Computed values

According to DFT-r2SCAN, Ni4P (P-421c, tetragonal) has an rms Fermi velocity of 2.08 10⁵ m/s.
According to DFT-r2SCAN, Cu2MnSb (R-3m, rhombohedral) has an rms Fermi velocity of 6.47 10⁵ m/s.
At the DFT-r2SCAN level, YNiGe2 (Cmcm, orthorhombic) shows an rms Fermi velocity of 5.82 10⁵ m/s.
At the DFT-r2SCAN level, Lu3Y7In6 (P-62m, hexagonal) shows an rms Fermi velocity of 1.48 10⁵ m/s.
At the DFT-r2SCAN level, ThFe3Co2 (P6/mmm) shows an rms Fermi velocity of 3.42 10⁵ m/s and a difference in squared plasma frequency (majority spin minus minority spin) of 3.1 eV².
According to DFT-r2SCAN, V2FeH2 (I4/mmm, tetragonal) has an rms Fermi velocity of 2.20 10⁵ m/s.
At the DFT-r2SCAN level, Sr5Ge3 (I4/mcm, tetragonal) shows an rms Fermi velocity of 2.44 10⁵ m/s.
According to DFT-r2SCAN, V3Ga2Al7 (I4/mmm, tetragonal) has an rms Fermi velocity of 1.76 10⁵ m/s.
According to DFT-r2SCAN, Lu4Pt3Si (Pmn21, orthorhombic) has an rms Fermi velocity of 2.21 10⁵ m/s.
According to DFT-r2SCAN, AcIrB (Cmce, orthorhombic) has an rms Fermi velocity of 3.33 10⁵ m/s.
According to DFT-r2SCAN, Y3Ru2Ge3 (Cmcm) has an rms Fermi velocity of 3.02 10⁵ m/s.
According to DFT-r2SCAN, Mg3Ni20P6 (Fm-3m, cubic) has an rms Fermi velocity of 2.05 10⁵ m/s.
At the DFT-r2SCAN level, Y3Ge5 (Fdd2) shows an rms Fermi velocity of 3.89 10⁵ m/s.
At the DFT-r2SCAN level, Co3Ge4 (I4122) shows an rms Fermi velocity of 3.66 10⁵ m/s.
According to DFT-r2SCAN, Ba3InN (C2/m, monoclinic) has an rms Fermi velocity of 2.57 10⁵ m/s.
According to DFT-r2SCAN, VFeCo (I4mm, tetragonal) has an rms Fermi velocity of 3.62 10⁵ m/s and a difference in squared plasma frequency (majority spin minus minority spin) of -2.1 eV².